Compound	Symmetry	Case	Theory	Remark	Result
hexagonal TaSnSe$_{2}$	P6$_{3}$/mmc	-	DFT-PBEsol	without LO-TO splitting	highest-frequency Γ mode without LO–TO splitting 282 cm⁻¹
rhombohedral BaCa$_{2}$Mg$_{2}$Sn$_{2}$ (10$\bar{1}$1) surface	R$\bar{3}$m	4.3 Å film	HISS	-	vacuum work function 3.2 eV
Ag2TlAsS4	I222	(001) surface, 12.1 Å film	DFT (LDA)	-	surface energy σ 0.3 J m⁻²
tetragonal RhHg$_{2}$	P4/mmm	neutral rhodium monovacancy, 24-atom cell	MS1	-	average DOS within approximately ±0.4 eV of the Fermi level 0.412 states/eV per atom